First-principles data

Compound & Symmetry & Case & Functional & Result \\
\hline
SnAlCoFe7 & R3m & compare: mixture & LDA & volume in the local-density approximation 11.39 Å³/atom; energy of formation ΔEf (DFT-LDA) 0.032 eV/atom; maximum atomic moment m_max within the LDA 2.46 μ_B \\
ZrGdO4 & C2/m & - & r2SCAN & volume 12.7 Å³/atom \\
VSeS & P63mc & - & HSE06 & calculated band gap Eg 0.61 eV \\
Mg4TiN4 & P-1 & - & r2SCAN & shear modulus 76 GPa; E 190 GPa \\
Hf2CoSe6 & C2/m & - & r²SCAN+rVV10 & volume 22.1 Å³/atom \\
Sc2MnCoO6 & P31m & - & r²SCAN+U & volume 10.8 Å³/atom \\
RhVS4 & Pc & - & r²SCAN+rVV10 & ΔHf -0.76 eV/atom \\
LiZnIn3Bi4 & P-42m & - & r²SCAN+rVV10 & bulk modulus B0 39 GPa \\